Simulation summary

amorphous In-Zn-O with In:Zn = 2:1, O atom (bonded to 4 In; 2.68 Å from the defect) at an O vacancy holding two H (charge +2; as one H on metal and a hydroxyl; the missing O was bonded to 4 In; nearest metals In at 2.1 Å, In at 2.2 Å, In at 2.7 Å, In at 3.1 Å and In at 3.5 Å) / r²SCAN (remark: not checked against measurements; a learned potential made the glass; without the cell's charged background, about 0.2 eV higher per unit of positive charge; with the core hole its sign may differ) / initial-state contribution to the O 1s binding energy shift from the average over O atoms in the defect-free film 0.07 eV / initial-state chemical shift of the O 1s XPS binding energy from the same atom's defect-free value 0.23 eV
amorphous InGaZnO₄, O atom (bonded to 2 In, 1 Ga and 1 Zn at 1.98 to 2.15 Å), pristine, quenched model 1 / r²SCAN (remark: such values missed their lab check; a learned potential made the glass) / ¹⁷O C_Q 1.77 MHz / EFG asymmetry parameter η 0.17
amorphous SiO2 with 4.1 OH per nm², (benzene)(1,3-cyclohexadiene)ruthenium adsorbed on a full inhibitor layer of acetic acid (bound by AcOH + OH* → C2H3O2* + H2O; 3.4 per nm²), less one molecule per cell,, 1.45 nm² cell / HSE06-D3(BJ)//r2SCAN+rVV10 (remark: not checked against measurements; one patch of a glass that a learned potential made; the slab has a lower form) / non-dissociative adsorption energy (negative if bound) -0.80 eV
missing O atom near the interface of amorphous Al₂O₃ with amorphous InGaZn₄O₇, distance to interface 2 = 1.3 Å, in a-Al₂O₃, nearest neighbors 2 × Al, 1 × In / r²SCAN (remark: one site in one model; one charge is only metastable; includes a wider rearrangement of the stack; a lower structure may be missing; the same calculation in HSE06 missed its lab check) / +2/0 CTL referenced to the VBM of amorphous InGaZn₄O₇ 2.49 eV